amorphous indium gallium zinc oxide with an atomic ratio of In:Ga:Zn = 1:1:2, O atom (bonded to 3 In and 1 Zn; 3.48 Å from the defect) at an O vacancy holding one H (charge -1; as H on metal; the missing O was bonded to 1 In, 1 Ga and 2 Zn; nearest metals In at 2.0 Å, Zn at 2.0 Å, Zn at 2.1 Å, Ga at 2.2 Å and Zn at 3.4 Å) / HSE06 on r2SCAN geometries (remark: such values missed their lab check; a learned potential made the glass; metals trap two of the electrons, and in HSE06 such forms are almost never as stable as charge +1) / quadrupole coupling C_Q of ¹⁷O 1.29 MHz
amorphous indium gallium zinc oxide with an atomic ratio of In:Ga:Zn = 2:1:2, O atom (bonded to 1 In, 1 Ga and 2 Zn; 3.94 Å from the defect) at interstitial H (charge -1; as a hydroxyl; nearest metals Zn at 2.5 Å, In at 2.7 Å, In at 2.8 Å, In at 3.0 Å and Zn at 3.1 Å) / r2SCAN meta-GGA (remark: such values missed their lab check; a learned potential made the glass; metals trap two of the electrons, and in HSE06 such forms are almost never as stable as charge +1; includes a lasting rearrangement of the glass) / quadrupole coupling C_Q of ¹⁷O 1.56 MHz / field-gradient asymmetry η 0.68
amorphous In-Zn oxide (In:Zn = 2:1), O atom (bonded to 1 In and 3 Zn; 3.73 Å from the defect) at two interstitial H from a split H2 (charge 0; as one H on metal and a hydroxyl; the metals nearest to either H are Zn at 1.7 Å, In at 2.1 Å, In at 2.6 Å, In at 2.8 Å and In at 2.9 Å) / HSE06 on r2SCAN geometries (remark: such values missed their lab check; a learned potential made the glass) / quadrupole coupling C_Q of ¹⁷O -1.40 MHz
amorphous indium zinc oxide with an atomic In:Zn ratio of 1:3, O atom (bonded to 2 In and 2 Zn at 1.98 to 2.12 Å), non-defective cell, melt-quench realization 5 / HSE06 on r2SCAN geometries (remark: such values missed their lab check; a learned potential made the glass) / quadrupole coupling C_Q of ¹⁷O -2.31 MHz